DFT results

| Compound | Symmetry | System | Theory | Remark | Result |
|---|---|---|---|---|---|
| LiRh2Ga | Fm-3m | on the lattice of LiRh2Al | GAM | without LO-TO splitting | highest optical phonon frequency at Γ 465 1/cm |
| Al2S2ClBr | Cm | +1.2% biaxial strain in the (010) plane | r2SCAN+D3(BJ) | - | E(ε) − E(0) 0.617 meV/atom; average in-plane normal stress (+ tensile, − compressive) 0.316 GPa |
| ZrInSb2 | Amm2 | - | r²SCAN | - | calculated band gap E_g 0.0 eV |
| MgCdZnS3 | P3m1 | -1.2% biaxial strain in the (0001) plane | MVS | - | calculated lowest direct band-gap energy E_dir 2.814 eV |